We ran optB88-vdW//rev-vdW-DF2 on SiClN(CH₃)₂* → N(CH₃)₂* + SiCl* on Si-terminated tetragonal WSi₂(112) (remark: the same calculation in rev-vdW-DF2 missed its lab check) and found that its activation barrier from the adsorbed reactant is 0.16 eV.